HSE06 predicts that PtNi2Ga [I-4m2, No. 119] has a net spin moment of 0.42 μB per atom.

rVV10 gives Fe3PdO [Pm-3m, No. 221] a net spin moment of 1.60 μB per atom.

SCAN gives BaFe2Se4 [I4/m, No. 87] (remark: not the ground state) a net spin moment of 0.86 μB per atom.

rev-vdW-DF2+U predicts that Eu2Pd3 [Immm, No. 71] has a net spin moment of 2.82 μB per atom.

r2SCAN gives Mn2CoRu3Sn2 [Fmmm] a net spin moment of 1.03 μB per atom.

PBEsol+SOC predicts that Gd3GaC [Pm-3m] has a net spin moment of 4.22 μB per atom.

HSE06 gives MoGaO4 [I41md, No. 109] a net spin moment of 0.17 μB per atom.

AM05 gives Mn6InGaC2 [Fm-3m] (+1% uniaxial strain along [001]) a net spin moment of 1.59 μB per atom.

SOGGA predicts that TiCu [Pmmm, No. 47] (on the lattice of TiIr) has a net spin moment of 0.42 μB per atom.

PBEsol+U+SOC gives NdPdGa6 [P4/mmm, No. 123] a net spin moment of 0.39 μB per atom.

HSE06 gives VMnIn2 [F-43m, No. 216] a net spin moment of 2.13 μB per atom.

PBEsol+U+SOC gives Mg3MnSe2Te2 [R3m, No. 160] (remark: not the ground state) a net spin moment of 0.62 μB per atom.